DFT results

formula, space group, system, theory, result
Ca-Zr-Ir compound CaZr2Ir2, Fmmm, -, PET-OMAD-S (machine-learned potential), highest zone-centre vibration of the computed cell 270.0 cm⁻¹
NaKInGaF6, F-43m, -, DFT-r2SCAN, highest zone-centre vibration of the computed cell 538.7 cm⁻¹
magnesium nickel oxide Mg3NiO4, Pm-3m, "+3% strain along the [110] axis, no transverse cell relaxation", DFT-HSE06, "highest zone-centre vibration of the computed cell 570.2 cm⁻¹; largest spin moment on one atom 1.692 μB; energy relative to the unstrained cell 8.643 meV/atom; uniaxial stress, positive in tension 9.723 GPa"
cesium rubidium sodium phosphide CsRbNaP, P63mc, -, AM05, highest zone-centre vibration of the computed cell 177.1 cm⁻¹; energy of mixing from Rb2NaP and Cs2NaP in the P63/mmc structure 6.521 meV/atom
LaAlSeS, Pm, -, DFT-r2SCAN, highest zone-centre vibration of the computed cell 341.3 cm⁻¹; energy of mixing from LaAlSe2 and LaAlS2 in the Pm structure 29.12 meV/atom
AlInO2Cl2, Pmm2, -, SevenNet-0+D3(BJ) (machine-learned potential), highest zone-centre vibration of the computed cell 666.1 cm⁻¹
barium strontium copper oxide BaSrCu4O6, C2/m, -, DFT (LDA), highest zone-centre vibration of the computed cell 638.5 cm⁻¹; energy of mixing from SrCu2O3 and BaCu2O3 in the Cmmm structure 11.42 meV/atom
chalcopyrite CuAlS2, -, -, DFT-PBEsol, highest zone-centre vibration of the computed cell 436.4 cm⁻¹